Computed values

| crystal | symmetry | case | functional | result | measured |
|---|---|---|---|---|---|
| Ti2PtPd | Cmmm | - | GGA-PBEsol | Poisson's ratio (Hill average) 0.326; longitudinal speed of sound in a polycrystal 5.224 km/s; transverse speed of sound in a polycrystal 2.653 km/s; elastic Debye temperature 359.3 K | - |
| LiHg2BSe4 | I-4 | (001) plane strained biaxially by +3% | HSE | calculated band gap 1.31 eV | - |
| V7Cu | Im-3m | - | MACE-MPA-0 (machine-learned potential) | shear modulus (Hill average) 50.32 GPa; Young's modulus (Hill average) 137.1 GPa; elastic constant C11 227.6 GPa; elastic constant C12 134.3 GPa; elastic constant C44 52.91 GPa; Poisson's ratio (Hill average) 0.362 | - |
| SnPbGe3Si3 | Pm | - | r²SCAN | density of states within about 0.4 eV of the Fermi level 0.061 states/eV per atom; highest zone-centre vibration of the computed cell 393.6 cm⁻¹; energy of mixing from Sn2Ge3Si3 and Pb2Ge3Si3 in the Pm structure -0.637 meV/atom | - |
| Zn2AgB | R3m | - | HSE | calculated band gap 0.00 eV | - |
| wurtzite ZnSe | - | - | WC | calculated band gap 1.54 eV | band gap 2.8 eV (wurtzite, 300 K, direct) |
| LiGaSTe | I212121 | - | r²SCAN | static dielectric constant 8.8 | - |
| RbCdIrBr6 | P312 | - | TM | electron effective mass 2.36 m_e | - |
| hexagonal La2O3 | - | ε_[1-100] = -1%, uniaxial | r²SCAN | lowest optical phonon at the zone centre (negative if imaginary) 102.5 cm⁻¹; mean lattice thermal conductivity at 300 K 4.050 W/(m K); lattice thermal conductivity across the c axis at 300 K 4.154 W/(m K); lattice thermal conductivity along the c axis at 300 K 3.842 W/(m K); mean lattice thermal conductivity at 300 K with a single isotope of each element 4.051 W/(m K) | - |
| CuY3N2S2 | P-4m2 | - | r²SCAN | volume 20.4 Å³/atom | - |
| BaSr2As2 | P-3m1 | - | PBEsol+D3 | hole mass (harmonic mean over directions) 0.485 m_e | - |
| KIrS2 | P-3m1 | - | LDA | elastic constant C33 129.0 GPa; elastic constant C44 38.92 GPa; Poisson's ratio (Hill average) 0.279; longitudinal speed of sound in a polycrystal 4.886 km/s; transverse speed of sound in a polycrystal 2.706 km/s; elastic Debye temperature 334.4 K | - |